We ran r2SCAN+rVV10 on a Cl atom (bonded to W, and to 2 Ru of the surface; one of 2 alike) of intact adsorbed WCl5 on pristine Ru(0001) (θ = 0.99 nm⁻²) (remark: at best metastable, as a reacted form is lower) and found that its bond length Cl-W is 2.56 Å, its shortest bond length Cl-Ru (to the surface) is 2.48 Å, its longest bond length Cl-Ru (to the surface) is 2.59 Å and its height above the adsorbate-free surface's top heavy atom is 2.1 Å. When a Cl atom (in Cl5W; bonded to W, and to Ir of the surface; one of 4 alike) of reacted WCl6 (split into Cl5W (on Ir) and Cl (on Ir)) on bare Ir(111) (coverage 0.98 per nm²) is calculated with r2SCAN+rVV10 (remark: other products may be lower), the bond length Cl-W is 2.54 Å, the bond length Cl-Ir (to the surface) is 2.39 Å and the height above the adsorbate-free surface's top heavy atom is 2.4 Å.